{"compound": "C₈H₇N₃S₂", "space_group": "P2₁2₁2₁", "method": "r2SCAN+rVV10", "average QTAIM atomic volume of C [Å3]": 9.4, "average QTAIM atomic volume of H [Å3]": 4.5, "average QTAIM atomic volume of N [Å3]": 14.0, "average QTAIM atomic volume of S [Å3]": 30.0}